Computed values

[r2SCAN on HSE06 geometries] 3C-SiC in #216, N–vacancy defect pair (N(C)–V(C)), 3C polytype, charge 0, spin 1/2, about Cs symmetry, nucleus: Si with 2 C at 2.01 to 2.02 Å and 3 Si at 2.37 to 2.64 Å, 2.63 Å from the atom with the most spin: net spin on the atom (in its Voronoi cell) = 0.104 electrons
[r2SCAN+rVV10] one Fe atom on a free-standing 1H-WSe2 sheet with a WSe3 vacancy complex cut from the top side, three Se neighbours of the missing W being absent, TS for passing through the sheet (remark: the top is a crossing of two electronic states): deformation energy of the sheet = 0.87 eV
[HSE06 on r2SCAN+rVV10 geometries] Mn in place of Ti paired with a vacancy of O at the 180° domain wall on (100) in tetragonal PbTiO3, with a and b clamped to SrTiO3, charge 0, defect at (0.5, 0.5, 0.5) and (0.5, 0.5, 0) of the non-polar parent's cell, one defect per 65 Å² of wall (remark: not checked against measurements; the defect partly reverses its neighbours; the wall slides freely from some places; the wall is held partway through a step, so it depends on the defects' spacing): binding energy to the wall (positive if they attract) = 0.069 eV
[optB88-vdW on rev-vdW-DF2 geometries] pristine TiN(100), ordered monolayer of the phosphonic acid C12H27O3P (R-PO(OH)2 → RPO3H* + ½ H2, R = dodecyl), molecular coverage 4.48 nm⁻², 2 per periodic cell (remark: this kind of calculation missed its lab check; such changes were mostly too negative; noisy by about 0.05 eV): change in work function on coating = 0.44 eV
[HSE06] α-quartz SiO2 in P3221, Au on Si's site, net spin 2 μB at charge +1 and 1 μB at charge 0 (remark: such values missed their lab check): relaxation energy (charge +1, from the geometry of charge 0) = 0.83 eV, Huang Rhys factor (charge +1, from the geometry of charge 0) = 30, effective phonon energy (charge +1, along the +1/0 configuration coordinate) = 18 meV, relaxation energy (charge 0, from the geometry of charge +1) = 0.88 eV, Huang Rhys factor (charge 0, from the geometry of charge +1) = 28, effective phonon energy (charge 0, along the +1/0 configuration coordinate) = 22 meV
[r2SCAN-D4//ωB97X-D3(BJ)] gas-phase dissociation NHMe → NMe + H, parent molecule: methylaminyl radical (remark: not checked against measurements): bond dissociation energy at 0 K = 3.50 eV
[PBEsol + Landauer transport] Al at the Σ3 (112)[1-10] symmetric tilt grain boundary (coherent twin) in bcc Mo, substituting for Mo, 8.22 solute atoms per nm² (remark: the same calculation in r2SCAN missed its lab check on pure metals' clean boundaries; the solute hardly binds there; the solute's site lies off the boundary plane; may not be converged): specific resistance added to the clean boundary's = 0.409 fΩ m², specific resistance = 1.06 fΩ m², mean electron reflection probability = 56.7 %, Landauer conductance per area = 0.5366 ×10¹⁵ S/m²
[r2SCAN+rVV10] monolayer H-terminated Si(111) (one H per top Si atom) after adsorbing 1.7 HF molecules per nm², 1.15 nm^2 surface supercell (remark: a rebuilt layer, which a real surface needn't reach): mean Bader charge before the modification (surface Si bonded to 1 H of the added atoms) = -0.01 e, mean Bader charge after the modification (surface Si bonded to 1 H of the added atoms) = 0.69 e, mean length of the intact back bonds to Si before the modification (surface Si bonded to 1 H of the added atoms) = 2.348 Å, mean length of the intact back bonds to Si after the modification (surface Si bonded to 1 H of the added atoms) = 2.331 Å
[PBEsol] Ruddlesden-Popper Sr2TiO4 with 1 La for Sr and 1 Na for Sr in 4 formula units, lowest arrangement found, stress-free, space group Cm (remark: not checked against measurements): lowest zone-center optical phonon (28-atom cell, no LO-TO splitting) = 68 cm-1, highest zone-center optical phonon (28-atom cell, no LO-TO splitting) = 822 cm-1
[HSE06] V_O near the interface of SiO2 on Si0.5Ge0.5(001), Si0.5Ge0.5 lattice-matched in plane to Si, 2-coordinated site (all Si) in amorphous SiO2, 4.5 Å away from interface 2 (remark: one site in one model): net spin moment (charge state 0) = 0.00 μB, shortest distance across the vacancy, Si-Si (charge state 0) = 2.51 Å
[scalar-relativistic r2SCAN] isolated neutral Sn–I diatomic system, lowest electronic state found, classical scattering, repulsive part of the potential, Sn projectile on a stationary I target, lab-frame energy (remark: not checked against measurements): nuclear stopping cross section (at 194 eV) = 563 eV Å², nuclear stopping cross section (at 581 eV) = 1080 eV Å², nuclear stopping cross section (at 1935 eV) = 2050 eV Å², nuclear stopping cross section (at 5806 eV) = 3280 eV Å²
[rev-vdW-DF2] Ti_Ir defect 4.4 Å beneath the Al/Ir-terminated (110) surface of IrAl (remark: this method missed its lab check on pure metals): substitution energy (Ti taken from solid Ti, Ir returned to solid Ir) = 1.54 eV
[r2SCAN+rVV10] wurtzite CdS in #186, H-on-S substitution: distance from the H atom to its nearest neighbour, Cd (charge +1) = 1.92 Å, displacement of the H atom from the lattice site (charge +1) = 0.68 Å, distance from the H atom to its nearest neighbour, Cd (charge -1) = 1.80 Å, displacement of the H atom from the lattice site (charge -1) = 1.64 Å
[DD-PBE0] Cl_O in amorphous In-Ga-Zn-O (In:Ga:Zn = 3:1:1), O site originally coordinated by Ga (1.83 Å) and two In (2.07 and 2.20 Å) (remark: a learned potential made the glass; not checked against measurements; one site in one model; includes a lasting rearrangement of the glass): transition level below conduction band (+1/-1) = -0.62 eV
[r2SCAN + Boltzmann transport with a constant mean free path] La3Ni3Zn in #63, r2SCAN-optimized geometry with lattice parameters a < b < c (remark: not checked against measurements): transverse orbital magnetoresistance Δρ/ρ (averaged over three axes, with field times mean free path at 100 T nm) = 3.5 %, transverse orbital magnetoresistance Δρ/ρ (averaged over three axes, with field times mean free path at 1000 T nm) = 70 %, longitudinal orbital magnetoresistance Δρ/ρ (averaged over three axes, with field times mean free path at 100 T nm) = 1.5 %, longitudinal orbital magnetoresistance Δρ/ρ (averaged over three axes, with field times mean free path at 1000 T nm) = 21 %
[ωB97M-V//ωB97X-D3(BJ)] gas-phase RuHF fragmenting into RuF and atomic hydrogen (remark: not checked against measurements; a ground state's spin is unsure): bond dissociation energy at 0 K = 2.55 eV